| Crystal | Symmetry | Case | Method | Remark | Result |
|---|---|---|---|---|---|
| In₂Ga₂AlAs₅ | I4̄m2, No. 119 | - | SCAN+rVV10 | - | m_h* (harmonic average over directions) 0.097 m_e |
| LuTaSe₄ | P2/c, No. 13 | - | rev-vdW-DF2 | - | m_h* (harmonic average over directions) 0.285 m_e |
| Zr₂Co₂BiSb | P4̄m2, No. 115 | superlattice with 1/1 periodicity | vdW-DF2 | - | m_h* (harmonic average over directions) 1.395 m_e; isotropic shear modulus μ (Hill approximation) 54.97 GPa; Young's modulus (Voigt–Reuss–Hill average) 140.2 GPa; Poisson's ratio (Voigt–Reuss–Hill average) 0.275; longitudinal wave velocity of the polycrystalline aggregate 4.617 km s⁻¹; isotropic aggregate V_S 2.573 km s⁻¹ |
| Zn5CdS4Te2 | Cm | - | AK13 | doubtful | m_h* (harmonic average over directions) 0.666 m_e |
| Bi₄S₃O₄ | Amm2, No. 38 | - | PBEsol | doubtful | m_h* (harmonic average over directions) 0.609 m_e |
| CsLaSeTe | R3m | - | PBEsol | - | m_h* (harmonic average over directions) 0.537 m_e; isotropic shear modulus μ (Hill approximation) 16.63 GPa; Young's modulus (Voigt–Reuss–Hill average) 42.21 GPa; single-crystal elastic constant C11 53.71 GPa; single-crystal elastic constant C12 16.96 GPa |
| MgZnHfO₄ | Cm, No. 8 | - | r2SCAN+D3(BJ)-ATM | - | m_h* (harmonic average over directions) 1.131 m_e; highest Gamma-point phonon wavenumber of the calculated cell 742.6 cm-1 |
| Mg₃AsCl₃ | Pm3̄m, No. 221 | - | LDA | doubtful | m_h* (harmonic average over directions) 0.589 m_e |
| LaGaTe2 | Pmc21 | - | LDA | - | m_h* (harmonic average over directions) 0.306 m_e |
| ordered HgS₀.₆Te₀.₄ | I4̄m2, No. 119 | - | MVS | - | m_h* (harmonic average over directions) 0.185 m_e |
| AgAlGeSe₄ | I4̄, No. 82 | - | r2SCAN+D3(BJ) | - | m_h* (harmonic average over directions) 1.159 m_e |
| LaBiSc2O6 | Imm2 | - | r2SCAN | doubtful | m_h* (harmonic average over directions) 2.751 m_e |